Task: estimate the HSE result for anatase HfO2.
Answer: calculated E_g 6.11 eV
Measurements on HfO2 (phase not stated) find a band gap of 5.8 eV.

Task: estimate the EAM (force field) result for the (001) facet of MgAl (P2/m) (15.1 Å film).
Answer: specific surface energy 0.62 J/m^2

Task: estimate the DFT-LDA result for the (110) facet of alpha-cristobalite GaPO4 (14.5 Å film).
Answer: mean nearest-neighbour (NN) spacing 1.584 Å, film thickness t from the outermost nuclear positions 12.82 Å and minimum nearest-neighbour distance 1.514 Å

Task: estimate the rev-vdW-DF2 result for a (11-20) film of HfWC (about 8 Å thick, with Nb for the outermost Hf).
Answer: density of states N(E) averaged over approximately E_F ± 0.2 eV 0.602 states/eV per atom